DFT results

1. atomic Si adsorbed on Si-terminated Mo3Si(110) precovered with 17.7 F per nm², 1.35 nm² cell: rev-vdW-DF2 (remark: the surface itself rearranges; the layer rearranges into a higher form than its reference, and a lower one may exist; an adsorbed state may be short-lived) net QTAIM charge on the adsorbate 0.11 e, change in surface work function after adsorption -0.04 eV, maximum harmonic vibrational wavenumber of the adsorbate 358 cm^-1
2. Al-for-N substitution in the TiN(001)/a-ZrO2/TiN(001) stack (excess O: 5.2 nm⁻²), 1.8 Å from the electrode's outer plane at interface 1, at a site bonded to 5 Ti, 8.6×10¹³ per cm²: LAK (remark: one site in one model; the defect moves or rebonds away from this site; includes another atom's leaving its site) aluminum Bader charge 2.59 e